Simulation summary

According to r2SCAN, Ba2BiInO6 in Fm-3m has a net magnetic moment μ of 0.00 μB/atom.